Simulation summary

Crystal	Space group	Theory	Mean atomic volume [Å³/atom]
monoclinic ordered Ta0.25Nb0.75Te2	P2/m	vdW-DF3-opt2	26.4